Computed values

r2SCAN+rVV10 with PBEsol's Born charges and ε∞ predicts that perovskite KTaO$_{3}$ with 2 K replaced by Na in a supercell of 8 formula units (one quasi-random cell, stress-free, space group P4/mmm, pseudocubic axes a ≤ b ≤ c, single domain at 0 K and fixed strain) (remark: this method missed its lab check; a very soft mode makes the permittivity uncertain along one axis; functionals disagree over twofold along one direction; its symmetry isn't settled; its force constants are noisier than usual; the soft mode is very sensitive to the pseudopotentials) has a lower bound on the mean static permittivity of 580, a zero-frequency relative permittivity along a of 364, a static dielectric tensor component ε$_{bb}$ of 364 and a lower bound on the static permittivity along c of 1200.